DFT results

formula & case & method & remark & d$_{min}$(Br_ads-W_surf) [Å] \\
\hline
HBr on pristine WC(0001) with an outermost W layer & coverage 1.14 per nm², intact & vdW-DF2 & at best metastable, as a reacted form is lower in r2SCAN+rVV10 & 3.02 \\